Computed values

Within hybrid DFT (HSE06), the (100) surface plane of Cd2Hg3Te5 (space group Imm2, orthorhombic) (6.9 Å slab) is found to have an average nearest-neighbor distance of 2.788 Å, a slab thickness between the outermost nuclei of 5.029 Å and a shortest interatomic distance of 2.766 Å.
Neutral antisite nickel on the cobalt sublattice (NiCo) (next to 7 Co, 1 Mo, 1 Ni and 3 Ta) in Ta2MoCo8Ni (space group P3m1, trigonal) (simulation box of 36 atoms) was studied in HSE03, where its largest local magnetic moment (spin contribution) equals 1.991 μ_B.
A substitutional platinum impurity at the palladium site (PtPd) (next to 8 Ag and 4 Pd) in Pd4Ag5 (space group C2/m, monoclinic) (sublattice concentration 1/16) was studied in DFT-PBEsol, where its energy of substitution equals 0.19 eV.
The (11-20) surface of V4AuAlC2 (space group P-6m2) (5.8 Å film) was studied in DFT (r2SCAN), where its D(E) averaged from about 0.2 eV below to about 0.2 eV above E_F equals 0.696 states/eV per atom.